Computed values

r2SCAN on HSE06 geometries run on monoclinic HfO2, carbon incorporated on the oxygen sublattice adjacent to magnesium incorporated on the hafnium sublattice, charge -1, spin 1/2, on the O site with 3 Hf at a mean 2.08 Å, about C1 symmetry, nucleus: Mg with 6 O at 2.10 to 2.30 Å and 1 C at 2.34 Å, part of the defect, 2.34 Å from the atom with the most spin (remark: this charge is never the stable one; the isotropic part lacks core polarization) finished: ²⁵Mg isotropic hyperfine coupling constant = -0.64 MHz, ²⁵Mg axial hyperfine parameter b (A∥ = a + 2b) = -0.39 MHz
r2SCAN with HSE06 band edges run on ordered AlSb0.125As0.875 (F-43m, No. 216), zinc incorporated on the aluminum sublattice, an ordered alloy, on the 16e site with 3 As + 1 Sb neighbours at a mean 2.49 Å, in the growth that favours it most, with chemical potentials relative to the elements of 0 eV for Zn and -0.4 eV for Al (remark: not checked against measurements) finished: formation energy at the VBM for charge state 0 = 0.88 eV, formation energy at the VBM for charge state -1 = 1.32 eV, formation energy with the Fermi level at midgap = 0.50 eV
rev-vdW-DF2 run on clean θ-TaN(0001) slab terminated in Ta, ordered monolayer of the carboxylic acid C13H26O2 (R-COOH → RCOO* + ½ H2, R = dodecyl), 3.84 molecules per nm², 2 per cell (remark: this kind of calculation missed its lab check; such changes were mostly too negative; a carboxylate has bent over, and binds through its carbon too) finished: coating-induced work function change = -2.35 eV
transition-state theory on HSE06-D3(BJ)//r2SCAN+rVV10 run on α-cristobalite SiO2(101) with 4.9 single silanols per nm², reaction O-AlMe(OiPr)* + OH → O-Al(OH)(OiPr)* + Me (ligand's substitution by a radical; following O-H* + AlMe2(OiPr) → O-AlMe(OiPr)* + CH4; the grafted Al is bonded to one O and one OH of the surface), 1.63 nm² cell (remark: not checked against measurements; a barrierless path may exist; an electron probably moves on adsorption; the saddle may be that of another motion; the surface has already gained unpaired spins) finished: log10[k(100 °C)/s⁻¹], starting from the adsorbed state = 7.1, log10[k(200 °C)/s⁻¹], starting from the adsorbed state = 8.2, log10[k(300 °C)/s⁻¹], starting from the adsorbed state = 9.0, log10[k(400 °C)/s⁻¹], starting from the adsorbed state = 9.6
r2SCAN ΔSCF on r2SCAN+rVV10 geometries run on clean α-Al2O3(0001), surface Al atom (bonded to 3 O, and to Cl of the adsorbate; 0.4 Å above the adsorbate-free surface's top heavy atom; Al-O 1.71 to 1.81 Å, Al-adsorbate Cl 2.23 Å) beside intact adsorbed SnCl4, coverage 0.73 per nm² (remark: its lab check passed, but had no case like this; partly dissociated, with a bond stretched by over 18%; at best metastable, as a reacted form is lower) finished: Al 2p3/2 relative binding energy (substrate line set to zero) = 0.15 eV, initial-state Al 2p3/2 chemical shift referenced to the substrate signal = -0.07 eV, final-state component of the Al 2p3/2 CLS (referenced to the substrate line) = 0.22 eV
LAK on r2SCAN geometries run on a-InZnO (In:Zn = 1:5), O atom (bonded to 1 In and 3 Zn at 1.91 to 2.16 Å), defect-free, quenched sample 6 (remark: such values missed their lab check; a learned potential made the glass) finished: ¹⁷O quadrupole coupling C_Q (eQV_zz/h) = -0.69 MHz
transition-state theory on r2SCAN+rVV10 run on single H atom on suspended graphene containing a Stone–Wales defect (remark: not checked against measurements; bonds of the sheet break open; the atom probably desorbs more easily than it passes; rough, by a factor of ten or more; no tunnelling) finished: log10 of the hopping rate in 1/s over the barrier through the sheet, from the landing position at 25 °C = -36.1, log10 of the prefactor for crossing the barrier through the sheet in s⁻¹, from where it lands, 25 °C = 13.0, log10 of the hopping rate in 1/s over the barrier through the sheet, from the landing position at 400 °C = -8.5, log10 of the prefactor for crossing the barrier through the sheet in s⁻¹, from where it lands, 400 °C = 13.2
rev-vdW-DF2 run on CH3C(CH)CH3 adsorbed on Mo/Si-terminated tetragonal MoSi2(110) finished: net charge of the adsorbed species by Bader analysis = -1.56 e, ΔΦ_ads at an area of 1.25 nm² per adsorbate = -0.26 eV, highest harmonic vibrational frequency of the adsorbate = 2980 1/cm
PBE0-D3(BJ)//ωB97X-D3(BJ) run on the gas-phase ion-pair formation e⁻ + Te(NMe2)(OH) → Te(OH)⁻ + NMe2⁺ (rearranged) + e⁻ (remark: not checked against measurements) finished: thermochemical onset at 0 K = 6.04 eV
RPBE//rev-vdW-DF2 run on N(CH3)2 elimination from surface-bound Mo(N(CH3)2)4, giving adsorbed Mo(N(CH3)2)3 and adsorbed N(CH3)2, on Mo(321) with 7.2 C atoms/nm² preadsorbed, 1.67 nm² cell (remark: the surface itself rearranges; an adsorbed state may be short-lived; the top lies below the separated reactants or products) finished: transition-state energy relative to the adsorbed reactant = -0.08 eV
r²SCAN run on a-InGaO (In:Ga = 1:2), Ga atom (neighbours O at 1.80, 1.87 and 1.96 Å; nearest metal Ga at 2.86 Å; 4.01 Å from the defect) with the most spin in its sphere at an O vacancy holding one H (charge 0; as H on metal; the missing O was bonded to 2 In and 2 Ga; nearest metals Ga at 1.7 Å, Ga at 2.3 Å, In at 2.4 Å, In at 2.6 Å and Ga at 3.6 Å) (remark: not checked against measurements; a learned potential made the glass; it may ionize in a larger cell; this method's Ga and In couplings were 30 to 70% too small in two measured radicals; the isotropic part lacks core polarization; this form is never the stable one in HSE06) finished: isotropic hyperfine parameter for ⁶⁹Ga = 3005 MHz, smallest-magnitude principal value of the ⁶⁹Ga hyperfine tensor = 2943 MHz, ⁶⁹Ga hyperfine coupling Ayy (intermediate-magnitude principal value) = 2946 MHz, gallium-69 principal hyperfine parameter A of largest magnitude = 3127 MHz
r²SCAN run on amorphous In-Ga-Zn oxide (In:Ga:Zn = 1:2:1), O atom (bonded to 2 Ga and 1 Zn; 3.51 Å from the defect) at interstitial H (charge -1; as H on metal; nearest metals In at 1.7 Å, Ga at 1.8 Å, Ga at 2.5 Å, Zn at 3.1 Å and Ga at 3.4 Å) (remark: such values missed their lab check; a learned potential made the glass; usually not the lowest form at this charge; includes a lasting rearrangement of the glass) finished: ¹⁷O quadrupole coupling C_Q (eQV_zz/h) = 6.10 MHz, EFG asymmetry parameter η = 0.40
r2SCAN on r2SCAN+rVV10 geometries run on a-ZrSiO4, one H2O molecule, at one cell's lowest site, centred 2.35 Å from the nearest atom of the undisturbed glass, closest contact H to O 1.55 Å (remark: not checked against measurements; a learned potential made the glass; for the intact gas, which may also react with the glass) finished: incorporation energy relative to the isolated gas species (negative if bound) = -1.08 eV
r2SCAN+rVV10 run on Mo(110)/w-Al0.67Sc0.33N(0001)/Mo(110) capacitor in short circuit, 8 cation planes thick, ordered alloy with zigzag chains of the rarer cation, bcc Mo strained to fit the film, abrupt single-domain model, with Ta in place of the metal of the electrode's first plane at its top interface, polarized away from the top interface (remark: the same calculation in HSE06 missed its lab check) finished: electron Schottky barrier height with polarization pointing away from the interface = 0.75 eV, electron barrier height for polarization directed toward the interface = 1.47 eV, hole barrier Φh at the interface with negative bound polarization charge = 2.62 eV, hole barrier height for polarization directed toward the interface = 1.90 eV
r2SCAN+rVV10 run on Co substituting for Mo next to O substituting for S in free-standing single-layer 2H-MoS2 (remark: not checked against measurements) finished: association energy (positive means attraction) for neutral defects = 0.25 eV
r²SCAN run on defect complex of an oxygen vacancy and an added fluorine atom near the a-Al2O3/a-SiO2 heterointerface, 5.2 Å into the amorphous Al2O3 from interface 1 (remark: one site in one model; a nearby site is lower; a lower state of another sort isn't counted; includes a wider rearrangement of the stack; a lower structure may be missing; not checked against measurements) finished: Eb(F) at EF = EV of a-Al2O3 (vs. free F atom, Eb > 0 means bound) = 4.05 eV, binding energy with respect to atomic F (positive = exothermic binding) at EF = EV + Eg/2 of amorphous Al2O3 = 6.24 eV